Simulation summary

| Formula | Case | Functional | Remark | Result |
|---|---|---|---|---|
| dried amorphous SiO2, with strained, exposed Si and 1.4 free OH per nm² | Cl atom (in Cl3Si; bonded to Si; accepting an H bond from O; one of 3 alike) of reacted SiCl4 (split into Cl3Si (on O) and Cl (on Si)), coverage 0.69 per nm² | r2SCAN ΔSCF on r2SCAN+rVV10 geometries | its lab check passed, but had no case like this; one small patch, and a learned potential made the glass; the surface is metastable, as it has a lower form; other products may be lower | binding energy E_b of the chlorine 2p3/2 level with respect to the vacuum level of the surface without adsorbates (calibrated to one measured line) 206.16 eV |
| clean (110) surface of molybdenum | Cl atom (bonded to Mo, and to Mo of the surface; one of 2 alike) of intact adsorbed MoCl5, coverage 0.89 per nm² | PBEsol ΔSCF on r2SCAN+rVV10 geometries | its lab check passed, but had no case like this; may be in another magnetic state; at best metastable, as a reacted form is lower | Cl 2p3/2 BE (vs. E_F, one-point calibration to experiment) 198.71 eV |
| hydroxylated alpha-phase Al2O3 (0001) with 15.3 × 10¹⁴ bridging OH groups per cm² | Cl atom (in Cl2HHfO; bonded to Hf; accepting an H bond from O; Cl-Hf 2.43 Å) of the adsorbed product of the step O-HfCl3* + H2O → O-HfCl2(OH)* + HCl (earlier: HfCl4 binds at O-H and loses Cl as HCl), coverage 0.73 per nm² | HSE06 ΔSCF on r2SCAN+rVV10 geometries | its lab check passed, but had no case like this; the product may have lower forms | binding energy E_b of the chlorine 2p3/2 level with respect to the vacuum level of the surface without adsorbates (calibrated to one measured line) 203.03 eV |
| InGaZnO4 (amorphous, bare surface) | Cl atom (bonded to Al, and to Zn of the surface) of intact adsorbed AlMe2Cl, coverage 0.86 per nm² | PBEsol ΔSCF on r2SCAN+rVV10 geometries | its lab check passed, but had no case like this; one small patch, and a learned potential made the glass; at best metastable, as a reacted form is lower | binding energy E_b of the chlorine 2p3/2 level with respect to the vacuum level of the surface without adsorbates (calibrated to one measured line) 205.12 eV |
| clean (0001) surface of ruthenium | Cl atom (bonded to 3 Ru of the surface) of reacted SiMeCl3 (split into CH3Cl2Si (on Ru) and Cl (on Ru)), coverage 0.99 per nm² | RPBE ΔSCF on r2SCAN+rVV10 geometries | its lab check passed, but had no case like this; other products may be lower | Cl 2p3/2 BE (vs. E_F, one-point calibration to experiment) 198.93 eV |
| hydroxylated monoclinic HfO2(-111), with 2.3 terminal OH and 2.3 bridging OH per nm² | Cl atom (in Cl4Ta; bonded to Ta, and to Hf of the surface; Cl-Ta 2.44 Å, Cl-surface Hf 2.81 Å) of the adsorbed product of the step O-H* + TaCl5 → O-TaCl4* + HCl, coverage 0.76 per nm² | HSE06 ΔSCF on r2SCAN+rVV10 geometries | its lab check passed, but had no case like this; the product may have lower forms | binding energy E_b of the chlorine 2p3/2 level with respect to the vacuum level of the surface without adsorbates (calibrated to one measured line) 203.77 eV |
| Si(100)-(2×1), with one Cl on each dimer atom | surface Cl atom (bonded to Sn of the adsorbate; 2.9 Å above the adsorbate-free surface's top heavy atom) beside reacted Sn(NMe2)4 (split into C4H12Cl2N2Sn (with Cl2 from the slab, with no bond to the surface) and 2 × C2H6N (on Si)), coverage 0.85 per nm² | r2SCAN ΔSCF on r2SCAN+rVV10 geometries | its lab check passed, but had no case like this; other products may be lower | binding energy E_b of the chlorine 2p3/2 level with respect to the vacuum level of the surface without adsorbates (calibrated to one measured line) 203.74 eV |
| bare Ir(111) | Cl atom (bonded to 3 Ir of the surface) of the adsorbed product of the step TaCl5 → TaCl4* + Cl*, coverage 0.98 per nm² | RPBE ΔSCF on r2SCAN+rVV10 geometries | its lab check passed, but had no case like this; the product may have lower forms | Cl 2p3/2 BE (vs. E_F, one-point calibration to experiment) 198.80 eV |
| NH2/NH-terminated β-Si3N4(0001) with 6.0 NH2 nm⁻² and 6.0 NH nm⁻² | Cl atom (bonded to Zr; accepting an H bond from N; one of 3 alike) of intact adsorbed ZrCl4, coverage 0.67 per nm² | r2SCAN ΔSCF on r2SCAN+rVV10 geometries | its lab check passed, but had no case like this | binding energy E_b of the chlorine 2p3/2 level with respect to the vacuum level of the surface without adsorbates (calibrated to one measured line) 203.42 eV |